compound, symmetry, method, density [g/cm³], cohesive energy [eV/atom], states at Fermi level [per eV per atom]
U2TaC3, #164, r²SCAN, 14.17, 7.40, 0.66